With r2SCAN, we obtain for O at the Σ13 (510)[001] symmetric tilt grain boundary in fcc Cu (interstitial, 3.07 solute atoms per nm²) a closest O-Cu approach of 1.94 Å, a Q_Bader of solute O of -1.13 e and a segregation-induced normal expansion of the grain boundary, relative to the undecorated boundary of 0.21 Å.